DFT results

CsNa2BiSe4 (I-42m) was studied in r²SCAN (remark: doubtful), where its hole eff. mass (directional harmonic avg.) equals 1.813 m_0.
Within GGA-PBEsol, InAl5P2As4 (P3m1) is found to have a hole eff. mass (directional harmonic avg.) of 0.263 m_0 and a median optical transition energy E_med of 4.242 eV.
Within AK13, MgSiO3 post-perovskite (Cmcm) (remark: doubtful) is found to have a hole eff. mass (directional harmonic avg.) of 1.277 m_0.
Within r²SCAN, C4H10Se (P1) (+1.5% biaxial strain in the (010) plane, other dimensions held) is found to have a hole eff. mass (directional harmonic avg.) of 4.354 m_0.
Mo2Se3Te (R3m) was studied in rVV10, where its hole eff. mass (directional harmonic avg.) equals 1.189 m_0.
Within rev-vdW-DF2, HRhS2 (Pmn21) is found to have a hole eff. mass (directional harmonic avg.) of 0.880 m_0.
Within LDA, a sheet of ZrS2 (on the lattice of SnS2) is found to have a hole eff. mass (directional harmonic avg.) of 0.246 m_0.
BaCuSeF (P4/nmm) was studied in GGA-PBEsol, where its hole eff. mass (directional harmonic avg.) equals 0.648 m_0.
SrO2 (Pnma) (at 10 GPa) was studied in rMS-RPBEl (remark: doubtful), where its hole eff. mass (directional harmonic avg.) equals 2.019 m_0.
Within rev-vdW-DF2, NaSnBr3 (P1) is found to have a hole eff. mass (directional harmonic avg.) of 2.344 m_0 and a relative energy E_rel (reference: Cmc21 ordering) of -3.641 meV/atom.
C10H9BrClNO2 (P21) (at 4 GPa) was studied in LDA (remark: doubtful), where its hole eff. mass (directional harmonic avg.) equals 3.089 m_0.
Within r2SCAN+D3(BJ), C8H12 (C2/c) (at 6 GPa) is found to have a hole eff. mass (directional harmonic avg.) of 4.113 m_0.